Computed values

Calculations on a (001)-oriented film of CoPtNi (~13 Å thick ({0001} of the parent hexagonal lattice), outermost Pt replaced by Au) with PW91 yield a density of states within about 0.2 eV of the Fermi energy of 1.294 states/eV per atom, a spin polarisation near the Fermi level of -72.20 % and a largest on-site spin moment of 1.873 μ_B. Calculations on Si2CGe (space group P3m1) with DFT (PBE) yield a density of states within about 0.2 eV of the Fermi energy of 0.199 states/eV per atom. With DFT (PBEsol), we obtain for CoAl3 (space group R-3m) a density of states within about 0.2 eV of the Fermi energy of 0.492 states/eV per atom, an average electron speed at the Fermi level of 5.208 10⁵ m/s, a spin polarisation near the Fermi level of -19.91 % and a largest on-site spin moment of 0.589 μ_B. Calculations on the (100) surface of Al2Cd (space group I4/mmm) (9.1 Å film) with DFT (PBEsol) yield a density of states within about 0.2 eV of the Fermi energy of 0.372 states/eV per atom. Calculations on a (10-10) slab of AuAg (space group R-3m) (5.1 Å thin film) with DFT (PBE) yield a density of states within about 0.2 eV of the Fermi energy of 0.307 states/eV per atom. With rev-vdW-DF2, we obtain for HfTiN (space group Cmmm) a density of states within about 0.2 eV of the Fermi energy of 0.451 states/eV per atom. Calculations on a (0001) slab of hcp technetium (17.6 Å thin film) with revPBE yield a density of states within about 0.2 eV of the Fermi energy of 0.841 states/eV per atom. With DFT (PBE), we obtain for CoNiAs2 (space group P-3m1) a density of states within about 0.2 eV of the Fermi energy of 0.675 states/eV per atom and an average electron speed at the Fermi level of 4.373 10⁵ m/s. With DFT (PBEsol), we obtain for the (100) surface of PtNi3Al4 (space group Cmmm) (11.6 Å film) a density of states within about 0.2 eV of the Fermi energy of 0.450 states/eV per atom. Calculations on a (110)-oriented film of niobium carbide (around 13 Å in thickness) with WC yield a density of states within about 0.2 eV of the Fermi energy of 0.443 states/eV per atom. With PBE+D3(BJ), we obtain for a sheet of tetragonal FeTe (space group P4/nmm) (2 layers) a density of states within about 0.2 eV of the Fermi energy of 0.599 states/eV per atom, a spin polarisation near the Fermi level of 13.25 % and a largest on-site spin moment of 2.058 μ_B. Calculations on the (010) surface of CrMnAs2 (space group Pmc21) (18.2 Å film) with DFT-LDA yield a density of states within about 0.2 eV of the Fermi energy of 0.675 states/eV per atom, a spin polarisation near the Fermi level of -14.45 % and a largest on-site spin moment of 3.263 μ_B. Calculations on D023 HfAl3 (space group I4/mmm) with r2SCAN+rVV10 yield a density of states within about 0.2 eV of the Fermi energy of 0.277 states/eV per atom. With DFT (PBEsol), we obtain for Li2ZnSi3 (space group P3m1) a density of states within about 0.2 eV of the Fermi energy of 0.198 states/eV per atom. With DFT (PBEsol), we obtain for a (010) slab of CoFe (space group Cmmm) (8.0 Å thin film) a density of states within about 0.2 eV of the Fermi energy of 0.886 states/eV per atom, a spin polarisation near the Fermi level of -68.42 % and a largest on-site spin moment of 2.837 μ_B. Calculations on FeCoNi (space group P2/m) with DFT (PBE) yield a density of states within about 0.2 eV of the Fermi energy of 0.824 states/eV per atom, a spin polarisation near the Fermi level of -62.58 % and a largest on-site spin moment of 2.649 μ_B.